aqueous cleavage of the Sb-O bond of Sb(OH)2-OSb(OH)2 (a cluster model of the native oxide of a III-V compound of Sb) by acid hydrolysis with H3O⁺, 1 M etchant, 3 more waters treated explicitly, associative channel by LC-ωPBE-D3(BJ)/SMD//B3LYP-D4 (remark: this method missed its lab check; probably too high, as the hydronium must stay beside the bond) -> G_rel of the product complex (25 °C, reference: infinitely separated reactants) 24.4 kJ/mol
monoclinic HfO2, nearest-neighbor F(O)–F(O) pair, charge -1, spin 1/2, on the O site with 3 Hf at a mean 2.08 Å and the O site with 3 Hf at a mean 2.08 Å, about C1 symmetry, nucleus: F with 3 Hf at 2.23 to 2.33 Å, 1 F at 2.28 Å and 2 O at 2.53 to 2.54 Å, part of the defect, 2.23 Å from the atom with the most spin by DD-PBE0 on HSE06 geometries -> isotropic ¹⁹F hyperfine coupling constant 16.1 MHz, ¹⁹F axial hyperfine parameter (A∥ − a_iso)/2 15.2 MHz, spin-up minus spin-down electron count in the atom's Voronoi cell 0.019 electrons